At the HSE06 level, a vacancy on the O sublattice in alpha-Al2O3 shows a metastable (0/−) thermodynamic transition level above the valence band edge of 7.91 eV, a metastable (0/−) thermodynamic transition level below the conduction band edge of 0.19 eV, a metastable (−/2−) thermodynamic transition level above the valence band edge of 7.86 eV and a metastable (−/2−) thermodynamic transition level below the conduction band edge of 0.25 eV.